Simulation summary

Tm$_{3}$O$_{4}$F in C2/m, monoclinic; DFT-r2SCAN; formation energy -4.0 eV per atom